Computed values

Q: What does PET-OMat-S+D3(BJ) (machine-learned potential) give for SnSSe in #8 ((001) in-plane biaxial strain of -2%)?
A: The ΔE vs. the undeformed cell is 4.248 meV per atom and the average of the two in-plane principal stresses (tension taken as positive) is -1.489 GPa.